We ran TASK on r²SCAN geometries on Ta-doped SnO<sub>2</sub> (P42/mnm, 3.12% of Sn sites substituted, 8.6×10²⁰ cm⁻³) (neutral dopants arranged periodically, fixed undoped r2SCAN cell, without spin-orbit interaction) (remark: not checked against measurements) and found that its mean energy of the second-lowest Ta d level in the conduction band (above the valence band edge) is 4.96 eV, its bottom of the second-lowest Ta d level in the conduction band (above the valence band edge) is 4.61 eV, its top of the second-lowest Ta d level in the conduction band (above the valence band edge) is 5.11 eV, its filling of the second-lowest Ta d level in the conduction band is 0.0 % and its share on Ta of the second-lowest Ta d level in the conduction band is 69 %.
We ran LAK on r²SCAN geometries on the Ia-3 phase of In<sub>2</sub>O<sub>3</sub> in which tantalum substitutes for 6.25% of the indium atoms (1.9×10²¹ dopants per cm³) (dopants: neutral and periodic, site neighbors: 6 O, lattice: undoped r2SCAN, site symmetry: 2, SOC: off) (remark: not checked against measurements; another form is close in energy, and other methods may prefer it; its carriers just fill a band of the ordered array, and might be free in a random alloy) and found that its mean energy of the second-lowest Ta d level in the conduction band (above the valence band edge) is 5.04 eV, its bottom of the second-lowest Ta d level in the conduction band (above the valence band edge) is 4.65 eV, its top of the second-lowest Ta d level in the conduction band (above the valence band edge) is 5.75 eV, its filling of the second-lowest Ta d level in the conduction band is 0.0 % and its share on Ta of the second-lowest Ta d level in the conduction band is 52 %.